DFT results

VIrCoAl (space group F-43m) / r2SCAN / density of states within about 0.2 eV of the Fermi level: 0.392 states/eV per atom / mean Fermi velocity: 1.772 10⁵ m/s / spin polarisation near the Fermi level: 99.49 % / largest spin moment on one atom: 1.547 μB
SbTeI (space group C2/m), neutral Sb interstitial, 36-atom cell, from the pure elements / MS2 (remark: doubtful: it includes the strain energy of another functional's geometry) / defect formation energy: 1.70 eV
trigonal Ir3Rh5Co8 (space group P3m1) / r2SCAN / density of states within about 0.4 eV of the Fermi level: 0.964 states/eV per atom / spin polarisation near the Fermi level: -29.14 % / largest spin moment on one atom: 2.134 μB
Ni4Cu3 (space group I4/mmm), (100) surface, 4.9 Å film / PBEsol / density of states within about 0.2 eV of the Fermi level: 1.345 states/eV per atom / spin polarisation near the Fermi level: -73.60 % / largest spin moment on one atom: 0.678 μB
tetragonal ordered Mg0.2Zn0.8Pt (space group P4/mmm) / SevenNet-0 (machine-learned potential) / shear modulus (Hill average): 30.33 GPa / Young's modulus (Hill average): 85.81 GPa / elastic constant C11: 200.3 GPa / elastic constant C12: 142.6 GPa / elastic constant C13: 160.1 GPa / elastic constant C33: 182.6 GPa
rhombohedral V4Mo3 (space group R-3m), (0001) face, 6.2 Å thick layer / PBEsol / density of states within about 0.2 eV of the Fermi level: 1.489 states/eV per atom
tetragonal Ag2CdSiS4 (space group I-42m) / PBEsol / mean electron mass: 0.17 m_e
rhombohedral Zr2V3Al (space group R-3m), neutral vacant vanadium site, relative to the pure elements, supercell of 24 atoms / r2SCAN / defect formation energy: 1.60 eV
orthorhombic V4NiPd2 (space group Cmmm) / mBEEF / density of states within about 0.4 eV of the Fermi level: 1.067 states/eV per atom
CdI2-type nickel dioxide, Ge substitutional on Ni, 1 of 9 replaced / r2SCAN+D3(BJ) / substitution energy: -2.49 eV
CsVCl6 (space group C2/m), (010) surface, 17.2 Å film / HSE03 / ionization energy: 7.85 eV
tetragonal ordered Ga0.2Al0.8N (space group I-4), (100) face, 7.0 Å thick layer / PBEsol+D3(BJ) / ionization energy: 5.65 eV